Computed values

We ran hybrid DFT (HSE06) on 8H-SiC (space group P63mc) (sheared by +5.4% between the [11-20] and [1-100] axes) and found that its threshold energy for strong absorption (10 per micrometer) is 5.688 eV, its reflectivity R(λ = 589 nm) is 18.52 %, its n at 589 nm is 2.511, its optical extinction coefficient at a wavelength of 589 nm is 0.000, its n at 193 nm is 3.593 and its optical extinction coefficient at a wavelength of 193 nm is 0.498. Measurements on unstrained SiC (wurtzite, P63mc) find a refractive index of 2.648 (at 589.5 nm).

When Cs2CaMgAg2S4 (space group C222) is calculated with DFT (PBEsol), the threshold energy for strong absorption (10 per micrometer) is 3.142 eV, the reflectivity R(λ = 589 nm) is 18.26 %, the n at 589 nm is 2.492, the optical extinction coefficient at a wavelength of 589 nm is 0.000, the n at 193 nm is 1.662 and the optical extinction coefficient at a wavelength of 193 nm is 1.314.

When zinc nitride (ZnN6) (space group C2) (at a pressure of 6 GPa) is calculated with TPSSh, the threshold energy for strong absorption (10 per micrometer) is 4.201 eV, the reflectivity R(λ = 589 nm) is 13.45 %, the n at 589 nm is 2.158, the optical extinction coefficient at a wavelength of 589 nm is 0.000, the n at 193 nm is 2.795 and the optical extinction coefficient at a wavelength of 193 nm is 1.960.

We ran DFT (r2SCAN) on La2S2Te (space group I4/mmm) and found that its threshold energy for strong absorption (10 per micrometer) is 2.433 eV, its reflectivity R(λ = 589 nm) is 28.93 %, its n at 589 nm is 3.307, its optical extinction coefficient at a wavelength of 589 nm is 0.250, its n at 193 nm is 1.778 and its optical extinction coefficient at a wavelength of 193 nm is 1.638.

We ran DFT (r2SCAN) on Pd2GeS6 (space group C2/m) and found that its threshold energy for strong absorption (10 per micrometer) is 1.386 eV, its reflectivity R(λ = 589 nm) is 50.06 %, its n at 589 nm is 4.599, its optical extinction coefficient at a wavelength of 589 nm is 2.343, its n at 193 nm is 2.084 and its optical extinction coefficient at a wavelength of 193 nm is 1.390.

We ran DFT (r2SCAN) on zinc chromium oxide (Zn3CrO6) (space group R3) and found that its threshold energy for strong absorption (10 per micrometer) is 1.254 eV, its reflectivity R(λ = 589 nm) is 31.11 %, its n at 589 nm is 2.915, its n at 193 nm is 1.489 and its optical extinction coefficient at a wavelength of 193 nm is 0.941.

We ran DFT (PBEsol) on indium sulfide (InS) (space group Pnnm) (remark: doubtful: it relaxed to a cell whose proportions differ from the given one's by over 8%) and found that its threshold energy for strong absorption (10 per micrometer) is 1.773 eV, its reflectivity R(λ = 589 nm) is 36.31 %, its n at 589 nm is 3.933, its optical extinction coefficient at a wavelength of 589 nm is 0.604, its n at 193 nm is 1.756 and its optical extinction coefficient at a wavelength of 193 nm is 2.204.

When CaSiF6 (space group R-3) is calculated with PBE0, the threshold energy for strong absorption (10 per micrometer) is 11.42 eV, the reflectivity R(λ = 589 nm) is 2.130 %, the n at 589 nm is 1.342, the optical extinction coefficient at a wavelength of 589 nm is 0.000, the n at 193 nm is 1.382 and the optical extinction coefficient at a wavelength of 193 nm is 0.000.

When Sc2MnTeO8 (space group Cmmm) (antiferromagnetic order between adjacent (110) planes) is calculated with TPSSh, the threshold energy for strong absorption (10 per micrometer) is 3.282 eV, the reflectivity R(λ = 589 nm) is 16.36 %, the n at 589 nm is 2.359, the optical extinction coefficient at a wavelength of 589 nm is 0.002, the n at 193 nm is 2.180 and the optical extinction coefficient at a wavelength of 193 nm is 0.893.

We ran GW (G0W0 from HSE06) on KNaZnCdSbP (space group P3m1) and found that its threshold energy for strong absorption (10 per micrometer) is 2.115 eV, its reflectivity R(λ = 589 nm) is 30.39 %, its n at 589 nm is 3.389, its optical extinction coefficient at a wavelength of 589 nm is 0.459, its n at 193 nm is 1.157 and its optical extinction coefficient at a wavelength of 193 nm is 1.576.

When barium lead telluride (BaPb2Te3) (space group P-3m1) (ε_biax = -0.5% in the (0001) plane) is calculated with DFT (PBEsol), the threshold energy for strong absorption (10 per micrometer) is 1.789 eV, the reflectivity R(λ = 589 nm) is 52.39 %, the n at 589 nm is 5.814, the optical extinction coefficient at a wavelength of 589 nm is 1.553, the n at 193 nm is 1.320 and the optical extinction coefficient at a wavelength of 193 nm is 1.315.

We ran DFT (r2SCAN) on YLuTa2N4O2 (space group Fmm2) (with the lattice vectors of LaLuTa2N4O2) and found that its threshold energy for strong absorption (10 per micrometer) is 2.105 eV, its reflectivity R(λ = 589 nm) is 32.15 %, its n at 589 nm is 3.553, its optical extinction coefficient at a wavelength of 589 nm is 0.468, its n at 193 nm is 2.063 and its optical extinction coefficient at a wavelength of 193 nm is 1.508.

When magnesium lead zinc sulfide (Mg2PbZnS4) (space group Pm) is calculated with hybrid DFT (HSE06), the threshold energy for strong absorption (10 per micrometer) is 3.135 eV, the reflectivity R(λ = 589 nm) is 17.61 %, the n at 589 nm is 2.446, the optical extinction coefficient at a wavelength of 589 nm is 0.000, the n at 193 nm is 2.329 and the optical extinction coefficient at a wavelength of 193 nm is 1.456.

When Au4InGaAl2S8 (space group Amm2) is calculated with DFT (r2SCAN), the threshold energy for strong absorption (10 per micrometer) is 2.529 eV, the reflectivity R(λ = 589 nm) is 25.43 %, the n at 589 nm is 3.004, the optical extinction coefficient at a wavelength of 589 nm is 0.286, the n at 193 nm is 2.456 and the optical extinction coefficient at a wavelength of 193 nm is 1.647.

We ran hybrid DFT (HSE06) on antifluorite Mg2Ge and found that its threshold energy for strong absorption (10 per micrometer) is 2.309 eV, its reflectivity R(λ = 589 nm) is 41.80 %, its n at 589 nm is 4.654, its optical extinction coefficient at a wavelength of 589 nm is 0.138, its n at 193 nm is 0.679 and its optical extinction coefficient at a wavelength of 193 nm is 2.347. As measured, it has a refractive index of 3.73.

We ran DFT (r2SCAN) on zinc gallium tin oxide (ZnGa2SnO6) (space group R3) and found that its threshold energy for strong absorption (10 per micrometer) is 4.186 eV, its reflectivity R(λ = 589 nm) is 11.98 %, its n at 589 nm is 2.059, its optical extinction coefficient at a wavelength of 589 nm is 0.000, its n at 193 nm is 2.333 and its optical extinction coefficient at a wavelength of 193 nm is 0.472.

When KIF6 (space group R-3m) is calculated with DFT (PBEsol), the threshold energy for strong absorption (10 per micrometer) is 3.843 eV, the reflectivity R(λ = 589 nm) is 7.627 %, the n at 589 nm is 1.763, the optical extinction coefficient at a wavelength of 589 nm is 0.000, the n at 193 nm is 1.875 and the optical extinction coefficient at a wavelength of 193 nm is 0.807.

When CsAgCdTe2 (space group I-4m2) is calculated with RS-DDH, the threshold energy for strong absorption (10 per micrometer) is 3.150 eV, the reflectivity R(λ = 589 nm) is 22.54 %, the n at 589 nm is 2.801, the optical extinction coefficient at a wavelength of 589 nm is 0.133, the n at 193 nm is 1.684 and the optical extinction coefficient at a wavelength of 193 nm is 2.177.

We ran DFT (r2SCAN) on Cd4ZnS5 (space group I-4m2) (-1.6% biaxial strain in the (001) plane) and found that its threshold energy for strong absorption (10 per micrometer) is 3.209 eV, its reflectivity R(λ = 589 nm) is 19.69 %, its n at 589 nm is 2.569, its n at 193 nm is 2.408 and its optical extinction coefficient at a wavelength of 193 nm is 1.738.

We ran rVV10 on C2N2Te (space group Cmce) and found that its threshold energy for strong absorption (10 per micrometer) is 3.679 eV, its reflectivity R(λ = 589 nm) is 12.46 %, its n at 589 nm is 2.091, its optical extinction coefficient at a wavelength of 589 nm is 0.000, its n at 193 nm is 1.955 and its optical extinction coefficient at a wavelength of 193 nm is 1.126.

We ran HSE06+D3(BJ) on hafnium oxide (HfO3) (space group Cmcm) (ε_biax = -1% in the (010) plane) and found that its threshold energy for strong absorption (10 per micrometer) is 7.949 eV, its reflectivity R(λ = 589 nm) is 9.658 %, its n at 589 nm is 1.902, its optical extinction coefficient at a wavelength of 589 nm is 0.000, its n at 193 nm is 2.183 and its optical extinction coefficient at a wavelength of 193 nm is 0.020.

We ran hybrid DFT (HSE06) on InAl3As3P (space group Amm2) and found that its threshold energy for strong absorption (10 per micrometer) is 3.208 eV, its reflectivity R(λ = 589 nm) is 26.50 %, its n at 589 nm is 3.122, its optical extinction coefficient at a wavelength of 589 nm is 0.014, its n at 193 nm is 1.935 and its optical extinction coefficient at a wavelength of 193 nm is 2.827.

When LaYbH2O4 (space group Pm) (ε_biax = -1.6% in the (100) plane) is calculated with hybrid DFT (HSE06), the threshold energy for strong absorption (10 per micrometer) is 6.619 eV, the reflectivity R(λ = 589 nm) is 8.608 %, the n at 589 nm is 1.830, the optical extinction coefficient at a wavelength of 589 nm is 0.000, the n at 193 nm is 2.248 and the optical extinction coefficient at a wavelength of 193 nm is 0.081.

We ran hybrid DFT (HSE06) on magnesium molybdenum nitride (MgMoN2) (space group P63mc) and found that its threshold energy for strong absorption (10 per micrometer) is 2.245 eV, its reflectivity R(λ = 589 nm) is 36.41 %, its n at 589 nm is 4.038, its optical extinction coefficient at a wavelength of 589 nm is 0.144, its n at 193 nm is 2.983 and its optical extinction coefficient at a wavelength of 193 nm is 2.462.